Ba<sub>2</sub>EuSbO<sub>6</sub> (space group Fm-3m, No. 225) by HSE06+D3 → heat of formation -2.72 eV per atom
phenacite (Be<sub>2</sub>SiO<sub>4</sub>) by PET-OMat (a learned potential that was trained on PBE), at its own relaxed structure and not DFT's → heat of formation -2.78 eV per atom; vs measured: formation enthalpy -2159 kJ/mol (298 K)
α-FeP<sub>4</sub> by r²SCAN → heat of formation -0.34 eV per atom
delta-MoN (space group P6<sub>3</sub>mc, No. 186) by RPBE → heat of formation -0.23 eV per atom; vs measured: MoN (phase not stated): formation enthalpy -70 kJ/mol
SbSBr (space group Pnma, No. 62) by r2SCAN+rVV10, corrected for spin-orbit coupling → heat of formation -0.51 eV per atom
Ti<sub>5</sub>Si<sub>3</sub> (space group P6<sub>3</sub>/mcm, No. 193) by optB86b-vdW → heat of formation -0.77 eV per atom; vs measured: formation enthalpy -0.75 eV/atom (hexagonal)
K<sub>3</sub>Ta<sub>2</sub>AsSe<sub>11</sub> (space group Cc, No. 9) by r2SCAN, corrected for spin-orbit coupling → heat of formation -0.85 eV per atom
CsSbSe<sub>2</sub> (space group P2<sub>1</sub>/c, No. 14) by HSE → heat of formation -0.79 eV per atom
MgB<sub>4</sub> (space group Pnma, No. 62) by r2SCAN+rVV10 → heat of formation -0.17 eV per atom; vs measured: formation enthalpy -25.1 kcal/mol (298 K, high-temperature equilibrium)
rock-salt LaP (space group Fm-3m, No. 225) by BLYP → heat of formation -1.68 eV per atom; vs measured: formation enthalpy -72.2 kcal/mol (NaCl type)
wurtz-stannite AgCd<sub>2</sub>GaS<sub>4</sub> by r2SCAN+D4 → heat of formation -0.72 eV per atom
SbAs (space group R3m, No. 160) by r2SCAN+rVV10, corrected for spin-orbit coupling → heat of formation -0.01 eV per atom
orthorhombic ZnSiN<sub>2</sub> by PBE+D3 → heat of formation -0.86 eV per atom
BaTm<sub>2</sub>CuO<sub>5</sub> (space group Pnma, No. 62) by GGA-PBE → heat of formation -2.73 eV per atom
Mg<sub>2</sub>Cu (space group Fddd, No. 70) by LAK → heat of formation -0.08 eV per atom; vs measured: formation enthalpy -6.95 kcal/mol, or -0.1 eV/atom (298 K)
Ti<sub>2</sub>GeC MAX phase (space group P6<sub>3</sub>/mmc, No. 194) by PBE+D3 → heat of formation -0.88 eV per atom